{"compound": "Ti₃TaSi₄", "space_group": "No. 47", "method": "DFT (r2SCAN)", "heat of formation [eV atom⁻¹]": -0.45}
{"compound": "WTe₂", "system": "isolated sheet", "method": "DFT-PBEsol", "electron affinity [eV]": 3.54}
{"compound": "ZnMgCd₂S₃Te", "space_group": "No. 6", "system": "neutral Cd antisite on the Zn site (Cd(Zn)), simulation box of 32 atoms", "method": "hybrid DFT (HSE06)", "calculated largest gap near EF [eV]": 1.990, "calculated electronic gap between occupied and empty levels [eV]": 1.990}
{"compound": "CoFe₃", "space_group": "No. 166", "method": "DFT (LDA)", "average DOS within approximately ±0.4 eV of the Fermi level [states/eV per atom]": 1.134, "spin polarization near EF [%]": -5.34, "highest spin moment of any atom [Bohr magnetons]": 2.173}
{"compound": "ordered MoS₁.₅Te₀.₅", "space_group": "No. 8", "system": "isolated sheet, N = 2 layers", "method": "DFT (LDA)", "hole conductivity effective mass (directional harmonic mean) [m0]": 1.873}
{"compound": "AlB2-type NbB₂", "space_group": "No. 191", "method": "DFT-PBE", "average DOS within approximately ±0.4 eV of the Fermi level [states/eV per atom]": 0.342, "highest phonon frequency at q = 0 for the cell used in the calculation [cm⁻¹]": 772.0}
{"compound": "CsBrF₆(112̄0) slab", "space_group": "No. 148", "system": "11.9 Å thick", "method": "DFT-PBEsol", "average nearest-neighbour interatomic distance [Å]": 2.037, "geometric slab thickness excluding atomic radii [Å]": 10.89, "shortest interatomic distance [Å]": 1.861}
{"compound": "GaInAsSb(112̄0) slab", "space_group": "No. 160", "system": "6.6 Å thick", "method": "DFT-PBEsol", "ionisation energy [eV]": 4.75}
{"compound": "hexagonal diamond (C)", "system": "(101̄1) face, 4.8 Å film with H-terminated surfaces", "method": "DFT (r2SCAN)", "ionisation energy [eV]": 4.00}
{"compound": "SnSiGe2", "space_group": "R3m", "method": "WC", "remark": "doubtful: it includes the strain energy of another functional's geometry", "heat of formation [eV atom⁻¹]": 0.08}
{"compound": "W₂Mg₅CaO₁₂", "space_group": "No. 2", "method": "DFT (r2SCAN)", "remark": "doubtful", "electron band mass [m0]": 1.92}
{"compound": "ThTe₂I₂", "space_group": "No. 12", "system": "isolated sheet, N = 3 layers", "method": "DFT-PBEsol", "ionisation energy [eV]": 5.39}
{"compound": "ordered Zr₀.₅Ti₀.₅N", "space_group": "No. 187", "method": "DFT-PBE", "average DOS within approximately ±0.4 eV of the Fermi level [states/eV per atom]": 0.292}
{"compound": "monoclinic Y₂O₃", "system": "neutral O monovacancy (V(O)) (site 3 of 5), supercell of 30 atoms, under oxygen-rich conditions", "method": "MACE-MPA-0 (machine-learned potential)", "E_form [eV]": 6.47}
{"compound": "SnHfSi₂O₈", "space_group": "No. 119", "method": "HSE06@PBE", "calculated largest gap near EF [eV]": 4.765, "calculated electronic gap between occupied and empty levels [eV]": 4.765}
{"compound": "InAl₃AsSb₃", "space_group": "No. 160", "method": "DFT (r2SCAN)", "hole conductivity effective mass (directional harmonic mean) [m0]": 0.189, "highest phonon frequency at q = 0 for the cell used in the calculation [cm⁻¹]": 336.7, "mixing energy relative to In₄AsSb₃ and Al₄AsSb₃ in the P4̄3m structure [meV/atom]": 7.874}